We ran PET-OMat-S (machine-learned potential) on IrAl2 [Fm-3m] and found that its volume is 17.1 Å³ per atom. When ordered Hf0.75Ti0.25N [Pm-3m] (-1.2% uniaxial strain along [111]) is calculated with r2SCAN, the calculated energy gap is 0.00 eV.